## amorphous Zr1O1.22N0.52 on SiGe
r²SCAN with hybrid band edges results
remark: a learned potential made the glass; this method failed its lab check
electron barrier: 1.036 eV
hole barrier: 2.025 eV

## NbPd₃/gallium arsenide (110)
r²SCAN with HSE06 band edges results
remark: this method failed its lab check
electron barrier: 0.56 eV
hole barrier: 0.66 eV

## P4/mmm NbIr(110)/P2₁/m hafnium triselenide (001) interface
r²SCAN+rVV10 with HSE06 band edges results
remark: this method failed a lab check: a barrier's change between two metals on one substrate
electron barrier: 0.00 eV
hole barrier: 0.83 eV

## YIr₂/gallium arsenide (110)
r²SCAN with HSE06 band edges results
remark: this method failed its lab check
electron barrier: 0.55 eV
hole barrier: 0.68 eV

## thallium(0001)/monolayer molybdenum ditelluride
r²SCAN+rVV10 with HSE06 band edges results
remark: this method failed a lab check: a barrier's change between two contacts, against spectra
electron barrier: 0.404 eV
hole barrier: 0.972 eV

## P6̄m2 niobium nitride (101̄1)/R3̄m strontium nitride iodide (101̄4) interface
r²SCAN+rVV10 with HSE06 band edges results
remark: this method failed a lab check: a barrier's change between two metals on one substrate
electron barrier: 0.34 eV
hole barrier: 2.46 eV

## tin(101)/monolayer tin diselenide
r²SCAN+rVV10 with HSE06 band edges results
remark: this method failed a lab check: a barrier's change between two contacts, against spectra
electron barrier: 0.053 eV
hole barrier: 1.382 eV

## Cu(111) on WO3(010) (monoclinic tungsten trioxide structure)
r²SCAN+rVV10 with HSE06 band edges results
electron barrier: -0.04 eV

## rhodium(111) on zirconium silicate (100)
r²SCAN+rVV10 with HSE06 band edges results
electron barrier: 2.72 eV

## diplatinum silicide/gallium arsenide (110)
r²SCAN with HSE06 band edges results
remark: this method failed a lab check: a barrier's change between two contacts on one III–V crystal; this method failed a lab check: a barrier's change between two nitrides or other such compounds on Si or Ge
electron barrier: 0.73 eV
hole barrier: 0.49 eV

## Y₅Si₃/silicon(001), with Sb segregation
r²SCAN with HSE06 band edges results
remark: this method failed its lab check
electron barrier: 0.18 eV
hole barrier: 0.94 eV

## Pt₃In/germanium(111)
r²SCAN with HSE06 band edges results
remark: this method failed its lab check
electron barrier: 0.71 eV
hole barrier: -0.05 eV